DFT results

With r2SCAN+rVV10, we obtain for substitutional Te on the Se site in orthorhombic GeAsSe [Pnna] (remark: this charge state isn't settled) a distance from the Te atom to its nearest neighbour, Ge (charge -2) of 2.56 Å and a displacement of the Te atom from the lattice site (charge -2) of 0.18 Å.